crystal & case & theory & remark & Arrhenius activation energy of molecular desorption (250 °C) [eV] & log10 of the rate constant of molecular desorption in s⁻¹ (150 °C) & log10 of the rate constant of molecular desorption in s⁻¹ (250 °C) & log10 of the rate constant of molecular desorption in s⁻¹ (350 °C) & log10 of the rate constant of molecular desorption in s⁻¹ (450 °C) \\
\hline
amorphous SiO2 film surface with an areal OH density of 4.1/nm² & AsH3 adsorbed, surface cell area 1.45 nm² & transition-state theory on ωB97M-V//r²SCAN+rVV10 & not checked against measurements; one patch of a glass that a learned potential made; the slab has a lower form & 0.30 & 11.0 & 11.7 & 12.1 & 12.4 \\